{"compound": "a-Si:H with 10 at.% H (H₁₂Si₁₀₈ model)", "system": "reaction Si-H + HCl → Si-Cl + H2 of one molecule with one Si-H bond, single 1.49 Å Si–H bond, a low-TS choice, attacked Si with r(Si–H) = 1.49 Å and r(Si–Si) = 2.40, 2.44, 2.47 Å, leaving H linked to 1 Si", "method": "transition-state theory on r2SCAN+rVV10", "remark": "not checked against measurements; a learned potential made the glass; other bonds change too; some cells of the glass have a lower form; may be several orders of magnitude too high; the highest of 2 saddles; a higher saddle may lie on the way; no tunnelling or back reaction", "log10 of the rate per bond in s⁻¹ (in equilibrium with the gas at 1 bar, 25 °C)": -5.0}
{"compound": "MgSiO₃ in the amorphous state", "system": "reaction Si-O + H2 → Si-H + H-O of one molecule with one Si-O bond, one site selected for a low-lying product, d(Si–O) = 1.62 Å, attacked Si with 4 O neighbors, leaving O with 1 Si and 2 Mg, ∠ at O = 91° and 170° from this bond", "method": "transition-state theory on r2SCAN+rVV10", "remark": "not checked against measurements; a learned potential made the glass; other bonds change too; may be several orders of magnitude too high; the search is unsure in glasses with a metal; no tunnelling or back reaction", "log10 of the rate per bond in s⁻¹ (in equilibrium with the gas at 1 bar, 25 °C)": -37.7}